| Compound | Space group | Case | Method | Remark | Result | lab value |
|---|---|---|---|---|---|---|
| monoclinic Rb2Cu9CdV6O26 | Pm | - | r²SCAN+U | - | bulk modulus 97 GPa | - |
| rhombohedral Sr3(BO3)2 | R-3c | - | diffusion Monte Carlo on cohesion (with LDA's fixed nodes) | - | cohesive energy by diffusion Monte Carlo 6.16 eV per atom | - |
| tetragonal Li4RuH5 | I4/m | - | r²SCAN | - | volume 8 Å³/atom | - |
| tetragonal HfTaN | P4/nmm | - | r²SCAN+DMFT at 600 K | - | magnetic ions' share of the states at the poorer edge of the gap by DMFT, taken as 0 if there is no gap or a wide band sets it 0.00 % | - |
| W7Mo | R-3m | - | r²SCAN | - | volume 16 Å³/atom | - |
| orthorhombic NiSO4 | Cmcm | - | derived from the RPA on the spins' coupling (on r²SCAN+U's orbitals) | - | lead of the best antiparallel order over parallel spins by the RPA 7 meV per magnetic atom | - |
| triclinic Fe21O23 | P1 | - | r²SCAN+U | - | largest atomic moment 3.94 μB; magnetisation 0.00 T; lead of parallel spins over the best other order -45 meV per magnetic atom | - |
| orthorhombic NaPtPb2 | Cmcm | - | revTPSS | - | volume 25 Å³/atom | - |
| rhombohedral Sn3Se4 | R-3m | - | r²SCAN+rVV10 | - | shear modulus 14 GPa; Young's modulus 37 GPa | - |
| cubic Mn2In2O7 | Fd-3m | - | r²SCAN+U | - | density 6.50 g/cm³; energy above competing phases -26 meV/atom | - |
| monoclinic ZrTa3N6 | P2_1/m | - | r²SCAN+DMFT at 600 K, paramagnetic | - | mass enhancement by DMFT 1.04; electronic heat capacity coefficient γ by DMFT, per formula unit 3.3 mJ/(mol K²); instantaneous local moment by DMFT 1.429 μB; lasting local moment by DMFT 0.07 μB; paramagnet's gap by DMFT 0.0 eV | - |
| C14 Laves phase ScTc2 | P6_3/mmc | (11-22) surface plane | r²SCAN | - | work function 3.9 eV | - |
| rhombohedral MgZrO3 | R3c | - | r²SCAN0 | - | calculated least direct gap 7.70 eV; calculated band gap with spin-orbit coupling 7.67 eV; density 4.80 g/cm³; energy above competing phases 53 meV/atom | - |
| cubic KMgCl3 | - | - | r²SCAN+rVV10 | - | density 2.34 g/cm³; energy above competing phases 24 meV/atom; cohesive energy 3.60 eV/atom | KMgCl3 (phase not stated): density = 2.2 g/cm³ |
| tetragonal MgGa2SnN4 | I-4 | - | HSE | - | calculated band gap 2.4 eV | - |
| orthorhombic Sc2Ni3Ge4 | Cmce | - | r²SCAN | - | magnetic moment 0.0 μB/atom | - |
| KBaAlH6 | F-43m | - | r²SCAN | - | calculated least direct gap 3.71 eV | - |
| monoclinic Ba9Cu2Zn4O14 | C2/m | - | derived from DFT (r²SCAN) | - | band gap of the r2SCAN run from which G0W0 starts 2.04 eV | - |
| monoclinic MnNi3Ge2 | P2_1/m | - | r²SCAN | - | density 8.29 g/cm³; energy above competing phases 28 meV/atom; cohesive energy 4.43 eV/atom; states at Fermi level 0.51 per eV per atom | - |
| ScSe5 | P-1 | - | r²SCAN | - | magnetic moment 0.0 μB/atom | - |
| monoclinic Na2MnO3 | C2/m | - | derived from the RPA on the spins' coupling (on r²SCAN+U's orbitals) | - | lead of the best antiparallel order over parallel spins by the RPA 29 meV per magnetic atom | - |
| Heusler Co2NbAl | - | - | r²SCAN | - | volume 13 Å³/atom | - |
| orthorhombic Y3Cu2 | Cmmm | - | r²SCAN | the crystal is unstable | energy given off on taking up H2 2.57 eV per molecule | - |
| tetragonal MnCo5Ga2 | I4/mmm | - | r²SCAN | not an altermagnet | spin polarisation of a current along its best direction 0.00 %; largest altermagnetic splitting 0.00 eV; mean altermagnetic splitting 0.000 eV | - |
| fluorite-type UN2 | - | - | the relaxation of a second structure type (r²SCAN) | - | calculated change of the functional's gap to the rutile form -0.21 eV; change of volume to the rutile form 16.4 % | - |
| C3N3Cl3 | C2/c | (31-1) surface | r²SCAN+D4 | - | surface energy 0.1 J/m2 | - |
| orthorhombic CdGaSbS | Pmn2_1 | (122) surface plane | r²SCAN+rVV10 | - | surface energy 0.6 J/m2 | - |
| monoclinic B8O | Cm | - | r²SCAN | - | shear modulus 200 GPa; Young's modulus 458 GPa | - |
| tetragonal Cs2V4O9 | I-42d | (001) surface plane | r²SCAN | may be polar | surface energy 0.9 J/m2 | - |
| trigonal CaMg2(PO4)2 | P-3 | - | r²SCAN | - | bulk modulus 90 GPa | - |
| monoclinic Nb2MoO6 | P2/c | - | r²SCAN+U | - | calculated least direct gap 0.68 eV | - |
| Rb2LiPS4 | Fddd | - | r²SCAN | - | density 2.51 g/cm³; energy above competing phases -33 meV/atom; cohesive energy 3.47 eV/atom | - |